Simulation summary

Crystal & Case & Theory & Remark & Result \\
\hline
rutile (TiO2) & defect pair of an O monovacancy and substitutional Mg on the Ti site, charge -1, spin 1/2, about C1 symmetry, nucleus: Ti with 6 O at 1.97 to 2.05 Å, with the most spin & DD-PBE0 on HSE06 geometries & not checked against measurements & ⁴⁷Ti QCC 22.0 MHz \\
tetragonal SrTiO3 & substitutional Co on the Ti site, charge -2, spin 3/2, about Ci symmetry, nucleus: Ti with 6 O at 1.81 to 2.05 Å, 3.86 Å from the atom with the most spin, mean of 4 alike & hybrid DFT (HSE06) & not checked against measurements; some of the distortion may be the host's own & ⁴⁷Ti QCC -19.4 MHz; electric field gradient asymmetry parameter 0.29 \\